Compound, Symmetry, System, Theory, Remark, Substitutional energy [eV]
Ni1 Zr3, Cmcm, "Zn-on-Ni substitution, 1/6 substitution", r2SCAN+rVV10, -, 0.7
Ge3 Sn2, C2/m, "P-on-Ge substitution (site 2 of 3), 1/18 substitution", optPBE-vdW, doubtful: it includes the strain energy of another functional's geometry, 0.4
scheelite-type zirconium silicate, -, "Ru-on-Zr substitution, 1/4 substitution", DFT-PBEsol, -, 10.4
stannite-type Cu2HgSnTe4, -, "Co-on-Hg substitution, 1/4 substitution", DFT-PBEsol, doubtful, 0.9
Mg1 N1 Zr3, Cmcm, "Mo-on-Zr substitution (15-fold site), 1/18 substitution", DFT-r2SCAN, -, 1.6
Cd1 Hg1 S3 Zn1, P21, "Ag-on-Hg substitution, 1/6 substitution", SG4, doubtful: it includes the strain energy of another functional's geometry, 1.0
Co5 Fe6 Pd1, P-3m1, "Au-on-Co substitution (site 3 of 3), 1/15 substitution", DFT-r2SCAN, -, 1.6
Br2 Cl1 Cs4 H1, P2/m, "I-on-Br substitution (site 2 of 2), 1/8 substitution", DFT-r2SCAN, -, 0.5